First-principles data

Al(PO3NH3)(SO4) in P3 by r2SCAN+rVV10 => mass per unit volume 2.55 g/cc, energy above the convex hull of competing phases 14 meV atom⁻¹, cohesive energy 4.80 eV per atom